Computed values

Task: estimate the LDA on r2SCAN+rVV10 geometries result for a free-standing (-111) film of 6 cation layers cut from monoclinic (P21/c) HfO2 (bare, doped with 1 Be for Hf and 1 O vacancy per 44 Å² cell, dopants in the outermost cation layer) (remark: not checked against measurements).
Answer: solution energy (taking up wurtzite BeO and giving off monoclinic HfO2) 1.178 eV per Be and change on doping in the vacuum-level step (face near the dopants minus far face) 0.29 eV